First-principles data

HSE06+rVV10 on r2SCAN+rVV10 geometries gives Mn adatom on a free-standing 1T-ZrS2 monolayer containing a single top-layer S vacancy (at the site where it settles coming from above, 47 atoms per repeat unit of the sheet) (remark: the spin state depends on the k-mesh) an ε_HOMO relative to E_vac on the atom's side of -5.16 eV and a lowest unoccupied eigenvalue aligned to the electrostatic vacuum potential on the atom's side of -4.73 eV.
DFT (LDA) predicts that the perovskite phase of LaYbO3 (Pnma, relaxed to zero stress, pseudocubic a ≤ b ≤ c, monodomain, T = 0 K, strain held fixed) has a static εr (E ∥ a) of 37.3, a total (electronic + ionic) dielectric constant along b of 27.5 and a zero-frequency relative permittivity for E ∥ c of 27.5.
r2SCAN+rVV10 predicts that single W adatom on a free-standing pristine InSe monolayer (transition state for permeation through the layer) has an out-of-plane distance from the centre plane of the sheet of 3.85 Å, a q_Bader(W) of 0.44 e, an atomic moment of tungsten by Hirshfeld analysis of 4.19 Bohr magnetons, a total spin magnetic moment of 6 Bohr magnetons, a distance of closest approach between W and Se atoms of 2.61 Å and a distance of closest approach between W and In atoms of 3.04 Å.
rev-vdW-DF2//r2SCAN+rVV10 gives the etch step (*O)2Si(CH3)2 + HF(g) + NH3(g) → (*O)2SiF(CH3) + CH4(g) + NH3(g) (HF replacing CH3, with NH3 as the proton's relay) on a-SiO2 (4.1 Si-CH3/nm²) (1.45 nm² slab cell, reaction at the Si with starting bonds of 1.64 and 1.65 Å to O and 1.84 and 1.85 Å to C, of which the 1.84 Å one is cleaved) (remark: not checked against measurements; may include the release of crowding strain; one patch of a glass that a learned potential made; one site of one small amorphous model) an energy of the separated products relative to the separated reactants of -1.91 eV and an energy of reaction from infinitely separated reactants to surface-bound products prior to desorption of -2.30 eV.
transition-state theory on rev-vdW-DF2//r2SCAN+rVV10 gives the reaction AlMe3 → AlMe2* + Me* (AlMe3 = trimethylaluminium) at a full inhibitor layer of (dimethylamino)trimethylsilane (bound by SiMe3(NMe2) + H* → SiC3H9* + C2H7N; 2.7 per nm²), less one molecule per cell, on amorphous Al2O3 with 7.2 OH per nm² (1.11 nm² cell, gas at 10 Pa) (remark: not checked against measurements; from a constrained structure, not a true saddle; one patch of a glass that a learned potential made; the product can fall back, so it assumes a further step that takes 1 s; the slab has a lower form; with estimated vibrations) a base-10 logarithm of the per-site net rate in s⁻¹ at 150 °C, assuming no competing reactions of -22.4, a base-10 logarithm of the per-site net rate in s⁻¹ at 250 °C, assuming no competing reactions of -18.5 and a base-10 logarithm of the per-site net rate in s⁻¹ at 350 °C, assuming no competing reactions of -17.6.
a mean-field microkinetic model on r2SCAN+rVV10//rev-vdW-DF2 (worse than guessing on published processes) predicts that thermal ALD of RhSi on Si-terminated MnP-type RhSi(011) (axes b < a < c) from [RhCl(PF3)2]2, then SiH2I2 (doses: 10 Pa for 2 s then 100 Pa for 10 s, with 5 s purges) (remark: this model missed its lab check; growth from the precursor alone may be false; some by-products' volatility is assumed; saturation is unsure, as dense layers rebuild the surface; self-limited growth; the amount may depend on the film's assumed reach) has a net per-cycle Rh growth at 400 °C of 24 atoms/nm² and a net per-cycle Si growth at 400 °C of 31 atoms/nm².
DFT (r2SCAN) gives an In atom (neighbours O at 2.02, 2.14, 2.16, 2.20 and 2.24 Å; nearest metal Zn at 2.99 Å; 2.41 Å from the defect) at an O vacancy (charge +1; the missing O was bonded to 4 In; nearest metals In at 2.2 Å, In at 2.3 Å, In at 2.4 Å, In at 2.5 Å and In at 3.2 Å) in a-InGaZnO (In:Ga:Zn = 4:2:3) (remark: a learned potential made the glass; it may ionize in a larger cell; this form is never the stable one in HSE06) an integrated s spin density within the atom's PAW sphere of 0.018 electrons, an atomic p spin population (PAW sphere) of 0.011 electrons and a d-projected spin population within the atomic PAW sphere of 0.003 electrons.
HSE06 on r2SCAN geometries gives an O atom (bonded to 3 In and 1 Ga; 3.71 Å from the defect) at interstitial H (charge +1; as a hydroxyl; nearest metals In at 2.5 Å, Ga at 2.5 Å, In at 2.6 Å, Ga at 3.0 Å and Ga at 3.0 Å) in a-InGaZnO (In:Ga:Zn = 1:2:1) (remark: such values missed their lab check; a learned potential made the glass; includes a lasting rearrangement of the glass) a ¹⁷O QCC (C_Q) of -2.12 MHz.
LDA on r2SCAN+rVV10 geometries predicts that a freestanding (-101)-oriented monoclinic Hf0.5Zr0.5O2 (P21/c) thin film with a thickness of 8 cation layers (Hf/Zr alternating plane by plane, after adsorption of 5 H2O per side per 35 Å² cell) (remark: not checked against measurements; some molecules are loosely bound and turn easily; sensitive to the arrangement of H) has an absolute value of the vacuum-level discontinuity across the film of 0.00 eV.
r2SCAN+rVV10 predicts that one N2 molecule in borophosphosilicate glass with three B and two P to 14 Si (modelled as Si28B6P4O75) (at one cell's lowest site, centred 3.13 Å from the nearest atom of the undisturbed glass, closest contact N to O 2.96 Å, at rest) (remark: the glass is a bond-switching model) has a maximum guest harmonic frequency in the frozen-host approximation of 2490 1/cm, a 2nd highest harmonic frequency of the guest (host atoms fixed) of 140 1/cm, a 3rd highest harmonic eigenfrequency of the guest with the glass immobilised of 120 1/cm, a 4th highest guest harmonic frequency in the frozen-host approximation of 80 1/cm, a 5th highest guest harmonic frequency in the frozen-host approximation of 40 1/cm and a 6th highest guest harmonic frequency in the frozen-host approximation of 40 1/cm.
transition-state theory on r2SCAN+rVV10 predicts that the etch step (*N)3Si(NH2) + HF(g) → (*N)2SiF(NH2) + *NH (HF breaking the Si-N back bond) on a-Si3N4 with 4.3 NH2/nm² and 4.3 NH/nm² (initial coordination shell of the reacting Si: 4 N at 1.73, 1.73, 1.79 and 1.79 Å, scissile bond 1.79 Å, supercell area 1.16 nm²) (remark: this method missed its lab check on barriers; its edge-sharing tetrahedra may be unusually reactive; one patch of a glass that a learned potential made; one site of one small amorphous model; the surface is metastable, as it has a lower form) has a log₁₀[r(1 Torr, 250 °C)/s⁻¹] for reaction from the gas phase (r per free site) of 2.5, a log₁₀[r(1 Torr, 600 °C)/s⁻¹] for reaction from the gas phase (r per free site) of 2.3, a log₁₀ of the surface reaction rate constant k (s⁻¹) from the adsorbed state at 25 °C of 0.6, a log₁₀ of the surface reaction rate constant k (s⁻¹) from the adsorbed state at 250 °C of 5.3 and a log₁₀ of the surface reaction rate constant k (s⁻¹) from the adsorbed state at 600 °C of 7.7.
r2SCAN+rVV10 predicts that a vacuum-separated HfO2 (110) slab containing 8 cation planes and constructed from the cubic structure (space group Fm-3m) (with 3 adsorbed H2O per face in a 36 Å² surface unit cell) (remark: not checked against measurements; the film left that phase as it relaxed, and what it became depends on the search; some molecules are loosely bound and turn easily; sensitive to the arrangement of H) has an interplanar spacing of cation planes 1 and 2, indexed from the surface with the higher vacuum energy level of 1.620 Å, an interplanar spacing of cation planes 2 and 3, indexed from the surface with the higher vacuum energy level of 2.029 Å, an interplanar spacing of cation planes 3 and 4, indexed from the surface with the higher vacuum energy level of 1.613 Å, an interplanar spacing of cation planes 4 and 5, indexed from the surface with the higher vacuum energy level of 2.031 Å, an interplanar spacing of cation planes 5 and 6, indexed from the surface with the higher vacuum energy level of 1.618 Å and an interplanar spacing of cation planes 6 and 7, indexed from the surface with the higher vacuum energy level of 2.017 Å.
DD-PBE0 on HSE06 geometries gives C on N's site next to a vacancy of N in wurtzite AlN (P63mc) (charge -1, spin 1/2, about Cs symmetry, nucleus: N with 4 Al at 1.87 to 1.90 Å, 1.9 Å from the atom with the most spin, mean of 2 alike) a ¹⁴N Fermi contact hyperfine constant of 15.2 MHz, a dipolar hyperfine coupling T of ¹⁴N (A∥ = A_iso + 2T) of 1.53 MHz, a ¹⁴N NQCC of -0.13 MHz and a spin density integrated over the atom's Voronoi cell of 0.034 electrons.
DFT-PBEsol gives Ta-for-Co substitution at the Σ11 (113)[1-10] symmetric tilt grain boundary in cubic fluorite-type CoSi2 (0.94 nm² per solute atom) (remark: not checked against measurements) an energy change on moving the solute from a substitutional site in bulk CoSi2 to the most stable segregation site of -1.67 eV.
CCSD(T)//ωB97X-D3(BJ) gives dissociative electron attachment to gas-phase SeH(NCO) producing SeH⁻ and NCO (remark: not checked against measurements) a thermochemical threshold Eth(0 K) of 0.35 eV.
r2SCAN+rVV10//rev-vdW-DF2 predicts that the reaction CH3CH(CH3)O* + NH3* → CH3CH(CH3)OH* + NH2* on N/Ti-terminated TiN(100) (remark: the same calculation in rev-vdW-DF2 missed its lab check; the saddle has no imaginary mode on a rigid slab; the top lies below the separated reactants or products) has an energy barrier measured from the isolated adsorbed reactants of 0.79 eV.
DFT (r2SCAN) gives the 11 O atoms (those within 4 Å of the defect) at interstitial H (charge -1; as H on metal; nearest metals Zn at 1.7 Å, In at 1.8 Å, Ga at 3.0 Å, Zn at 3.0 Å and Ga at 3.5 Å) in a-InGaZnO4 (cooling rate 270 K/ps) (remark: not checked against measurements; a learned potential made the glass; usually not the lowest form at this charge; without the cell's charged background, about 0.2 eV higher per unit of positive charge) a mean initial-state ΔEB(O 1s) relative to the same atoms with no defect of -0.16 eV.
RPBE//rev-vdW-DF2 predicts that CH3NCH2 adsorbed on Si-terminated tetragonal MoSi2(112) precovered with 1.6 N(CH3)2 per nm² (supercell area of 1.24 nm²) (remark: the same calculation in rev-vdW-DF2 missed its lab check on clean surfaces) has a binding energy to the surface (negative if bound) of -0.68 eV and a change in adsorbate binding energy from the clean surface (positive = weakened, negative = strengthened) of 0.16 eV.
harmonic transition-state theory on rev-vdW-DF2 gives RhF* + H* → Rh* + HF* on RhAl(110) (mixed Al/Rh termination) (remark: this method missed its lab check on barriers; the saddle is only one stage's, and another may be higher; DFT didn't follow the whole path) a log10 of the site-normalized forward rate constant in s⁻¹ at unit coverages, 200 °C of 6.4, a log10 of the site-normalized forward rate constant in s⁻¹ at unit coverages, 300 °C of 7.5, a log10 of the site-normalized forward rate constant in s⁻¹ at unit coverages, 400 °C of 8.3 and a log10 kb (s⁻¹ per site, unit coverages) at 300 °C of 11.6.
a mean-field microkinetic model on optB88-vdW//rev-vdW-DF2 (worse than guessing on published processes) gives thermal ALD of IrSi on Si-terminated IrSi(011) (b < a < c setting) using CpIr(CO)2 followed by SiH3N(CH3)2 (doses: 10 Pa for 2 s then 100 Pa for 10 s, with 5 s purges) (remark: this model missed its lab check; growth from the precursor alone may be false; the precursor already loosens a ligand as it lands; the model has no sink for the precursor's carbon, so any that stays limits growth; self-limited growth, off the film's composition, with solid C favoured) a net per-cycle Ir growth at 300 °C of 3.6 atoms/nm² and a net per-cycle Si growth at 300 °C of 6.0 atoms/nm².
DFT (r2SCAN) predicts that P substituting for O in alpha-Ga2O3 has a net atomic charge of P from Bader analysis, defect charge state +7 of 3.90 e, a net atomic charge of P from Bader analysis, defect charge state +5 of 2.20 e, a net atomic charge of P from Bader analysis, defect charge state +4 of 1.63 e, a net atomic charge of P from Bader analysis, defect charge state +3 of 1.19 e, a net atomic charge of P from Bader analysis, defect charge state +1 of 0.06 e and a net atomic charge of P from Bader analysis, defect charge state -1 of -0.96 e.
rev-vdW-DF2 predicts that substitutional S at a site 4.6 Å below the Nb(110) surface has a vertical position of S above the clean surface's outermost atoms of -4.89 Å, an off-center displacement of S of 0.38 Å, a shortest S–Nb distance of 2.54 Å, a q_Bader(S) of -1.17 e and a greatest distance moved by a host atom of 0.23 Å.
r2SCAN+rVV10//rev-vdW-DF2 predicts that CH3O adlayer on the Ru/Si-terminated RuSi(110) surface (CsCl structure) (supercell area of 0.97 nm²) (remark: not checked against measurements; the surface itself rearranges; at best metastable in rev-vdW-DF2; may be far too high, as forms that rebuild the surface were set aside) has an adsorbate formation energy, averaged over all adsorbates at 10.3/nm², with respect to CH4(g), H2O(g) and H2(g) of 0.83 eV, an adsorbate formation energy, averaged over all adsorbates at 11.3/nm², with respect to CH4(g), H2O(g) and H2(g) of 1.01 eV and an adsorbate formation energy, averaged over all adsorbates at 12.3/nm², with respect to CH4(g), H2O(g) and H2(g) of 1.21 eV.
r2SCAN ΔSCF predicts that a Ga atom (with a share of the trapped electrons; neighbours O at 1.88, 1.90 and 1.96 Å; nearest metal In at 2.73 Å; 1.24 Å from the defect) at an O vacancy (charge 0; the missing O was bonded to 1 In and 2 Ga; nearest metals Ga at 1.2 Å, In at 1.9 Å, Ga at 2.1 Å, Ga at 3.3 Å and Zn at 3.4 Å) in a-InGaZnO (In:Ga:Zn = 2:1:2) (remark: not checked against measurements; a learned potential made the glass; it may ionize in a larger cell) has a ΔEB(Ga 2p) with respect to the pristine-film Ga average of -0.92 eV.
r2SCAN+rVV10 predicts that a cubic MgO (100) slab model (rock salt, Fm-3m, 8 cation layers, no substrate) ((2×2) cell, 4 H2O(ads)/35 Å² on each side) (remark: not checked against measurements) has a mean metal–ligand bond length of surface H2O species attached to 1 metal centre of 2.20 Å and an average Bader charge on surface H2O species coordinated to 1 metal atom of -0.04 e.
LC-ωPBE-D3(BJ)/SMD//B3LYP-D4 gives the aqueous cleavage of the Zn-O bond of Zn(OH)(H2O)2-OZn(OH)(H2O)2 (a cluster model of an oxide of In, Ga, Zn or Sn, such as IGZO or ITO) by acid hydrolysis with H3O⁺ (3 extra explicit H2O, [etchant] = 1 M, hydrolysis pathway) (remark: this method missed its lab check; a structure keeps a stray imaginary mode; the metal has fewer neighbors than in many solids, so may react far more easily than its film; the metal may hold too few waters; ωB97M-V's barriers on metals are below measured ones; forms with a further bridge, which can be much lower, were left out) an activation free energy at 25 °C (largest rise from the reactants or any earlier minimum) of 28.9 kJ/mol and a log10 of the Eyring rate constant per bond (s⁻¹) at 25 °C and 1 M etchant of 7.7.
HSE06-D3(BJ)//r2SCAN+rVV10 predicts that the etch step (*Ge)(*GeH)(*Si)Si(OH) + HCl(g) → (*Ge)(*GeH)(*Si)SiCl + H2O(g) (HCl replacing OH) on slab of Si0.5Ge0.5(100) with OH and H bonded to the Si and Ge atoms of each dimer, respectively, on alternating sides of the row (attack on the 1.66 Å bond of Si, initial distances to O, Si, Ge and Ge of 1.66, 2.36, 2.40 and 2.47 Å respectively, 1.22 nm² slab cell) (remark: r2SCAN+rVV10 missed its lab check on barriers; one random arrangement of the alloy) has a ΔE‡ relative to the adsorbed reactants of 0.82 eV, a ΔE‡ measured from the separated reactants of 0.34 eV and a reverse barrier from the adsorbed products of 1.03 eV.
scalar-relativistic CCSD(T) gives an isolated pair of neutral Be and K atoms (lowest electronic state found, spin-unrestricted) (remark: unlike r2SCAN's) a 2M_S at R = 1.6 Å of 1.
DFT-PBEsol gives YPdIn (P-62m) (r2SCAN-relaxed structure) a resistivity–mean free path product for transport along a, constant-λ approximation of 22.3 ×10⁻¹⁶ Ω m², a (ρ₀λ)_c, constant mean free path of 9.69 ×10⁻¹⁶ Ω m² and a product of bulk resistivity and electron mean free path ρ0λ (constant λ, conductivity averaged over directions) of 15.6 ×10⁻¹⁶ Ω m².
harmonic transition-state theory on optB88-vdW//rev-vdW-DF2 gives the reaction Ta(NH)I3* → TaI3* + NH* on N-terminated ε-TaN(10-11) (remark: the same calculation in rev-vdW-DF2 missed its lab check on barriers; only an estimate, as no saddle converged; a reactant or product has no intact minimum) a log10 kb (s⁻¹ per site, unit coverages) at 300 °C of 4.5.
HISS gives oxygen interstitial close to the amorphous SiO2/amorphous InGaZnO4 interface (site in a-SiO2 at 1.6 Å from interface no. 2, bound to 2 O in the +2 state and to 2 Si in the -2 state) (remark: one site in one model; not converged with the cell's size; its depth differs with its charge; the same calculation in HSE06 missed its lab check) a (+1/0) charge transition level above the VBM of amorphous InGaZnO4 of 0.06 eV.
DFT-PBEsol gives Ni-site W at the [1-10] symmetric tilt Σ3 (112) grain boundary in CsCl-type NiAl (0.80 nm² per solute atom) (remark: not checked against measurements) a change in Griffith work of interfacial separation per solute atom (Rice-Wang, negative if embrittling), solute kept at the site where cleavage finds it of 0.84 eV.